First-principles data

Within r²SCAN, the (110) surface of TiCo2Mn (Fm-3m) (film 8.0 angstroms in thickness) (remark: doubtful) is found to have a total magnetic moment per atom of 1.14 Bohr magnetons per atom.